Computed values

HISS predicts that a neutral C interstitial in Pt2Ag3 [P2/m] (40-atom cell) has a DOS near EF (about ±0.4 eV) of 0.276 states/eV per atom.
r²SCAN+rVV10 gives Fe substituting for Sn in NbSnS2Se2 [P-3m1] (1 in 4) a DOS near EF (about ±0.4 eV) of 0.369 states/eV per atom.
MS1 gives neutral He at an interstitial site (He_{i}) in Cr3N [P312] (cell size N_atoms = 24) a DOS near EF (about ±0.4 eV) of 0.753 states/eV per atom.
HSE06 gives a neutral Zr-site vacancy (VZr) in Zr3Y5N8 [R-3m] (cell size N_atoms = 32) a DOS near EF (about ±0.4 eV) of 0.107 states/eV per atom.
vdW-DF3-opt2 gives neutral H at an interstitial site (H_{i}) in Ga6NAs4Sb [Cm] (cell size N_atoms = 36) a DOS near EF (about ±0.4 eV) of 0.095 states/eV per atom.
r2SCAN predicts that Ti5Ir6Zn [Immm] has a DOS near EF (about ±0.4 eV) of 0.625 states/eV per atom.
r2SCAN predicts that CrMn2Al [P4/mmm] (remark: doubtful) has a DOS near EF (about ±0.4 eV) of 0.652 states/eV per atom, a spin polarisation of the electronic states near the Fermi level of -32.74 % and a largest atomic spin magnetic moment of 3.714 μB.
PBEsol predicts that CuNiCo4 [R3] has a DOS near EF (about ±0.4 eV) of 1.037 states/eV per atom, a spin polarisation of the electronic states near the Fermi level of -63.88 % and a largest atomic spin magnetic moment of 1.670 μB.
r2SCAN gives Fe at the Pt position (Fe_{Pt}) in Pt3V [Pm-3m] (1 of 24 replaced) (remark: doubtful: the run may have ended in a false, metastable or unconverged electronic or spin state) a DOS near EF (about ±0.4 eV) of 0.847 states/eV per atom, a spin polarisation of the electronic states near the Fermi level of 53.68 %, a total magnetic moment per cell of 16 μB and a largest atomic spin magnetic moment of 3.182 μB.
LDA predicts that a neutral P vacancy in CaPt4P2 [P42/mnm] (28-atom cell) has a DOS near EF (about ±0.4 eV) of 0.451 states/eV per atom.
HSEsol gives Sn substituting for As (site 2 of 2) in Sc8As3Se4 [C2/m] (1 in 6) a DOS near EF (about ±0.4 eV) of 0.364 states/eV per atom.
vdW-DF-cx gives Pb at the Ti position (PbTi) in Ti2NAs [P63/mmc] (1 of 16 replaced) a DOS near EF (about ±0.4 eV) of 0.451 states/eV per atom.
PBEsol gives a neutral Cu vacancy in ZrAuCu4 [F-43m] (24-atom cell) a DOS near EF (about ±0.4 eV) of 0.436 states/eV per atom.
HSE06 predicts that Ga8NiMg2 [P4/mmm] has a DOS near EF (about ±0.4 eV) of 0.305 states/eV per atom.
PBEsol predicts that neutral antisite Ge on the vanadium sublattice (Ge_{V}) (site 1 of 5) in RuV12Ge3 [Pmmm] (cell size N_atoms = 32) has a DOS near EF (about ±0.4 eV) of 0.941 states/eV per atom.
optB88-vdW gives a neutral Pd-site vacancy (VPd) (site 2 of 3) in Al6AuPd5 [P2/m] (cell size N_atoms = 24) a DOS near EF (about ±0.4 eV) of 0.287 states/eV per atom.
HSE06 gives Hf at the Y position (HfY) in Au3YCa2 [C2/m] (1 of 4 replaced) a DOS near EF (about ±0.4 eV) of 0.494 states/eV per atom.
r2SCAN predicts that Pd2La2SiGe3 [Amm2] has a DOS near EF (about ±0.4 eV) of 0.399 states/eV per atom and a ΔH_mix relative to LaPdGe2 (Cmcm) and LaPdSi2 (Cmcm) of 14.22 meV per atom.
PBEsol predicts that Zr substituting for Ti (next to 8 Ir) in Ti5MnIr6 [Immm] (1 in 10) has a DOS near EF (about ±0.4 eV) of 0.665 states/eV per atom, a spin polarisation of the electronic states near the Fermi level of -9.76 %, a total magnetic moment per cell of 3.358 μB and a largest atomic spin magnetic moment of 2.439 μB.
HSE06 predicts that S substituting for P (4-fold site) in SrRh4P3 [P4/mmm] (1 in 12) has a DOS near EF (about ±0.4 eV) of 0.256 states/eV per atom.
r²SCAN+rVV10 gives Pt at the Rh position (PtRh) in Rh2Ir9Fe [P4/mmm] (1 of 8 replaced) a DOS near EF (about ±0.4 eV) of 1.000 states/eV per atom, a spin polarisation of the electronic states near the Fermi level of 9.27 %, a total magnetic moment per cell of 14.45 μB and a largest atomic spin magnetic moment of 3.272 μB.
PBEsol predicts that a neutral Ag-site vacancy (VAg) in Ag2K3F7 [Ccce] (cell size N_atoms = 24) has a DOS near EF (about ±0.4 eV) of 0.385 states/eV per atom.
r2SCAN predicts that neutral antisite Au on the Cu sublattice (AuCu) (site 1 of 5) in Bi3Sn3Cu5Au [P3m1] (cell size N_atoms = 36) has a DOS near EF (about ±0.4 eV) of 0.381 states/eV per atom.
optB88-vdW gives Nb4Ti3Ta2 [Fmmm] a DOS near EF (about ±0.4 eV) of 1.603 states/eV per atom.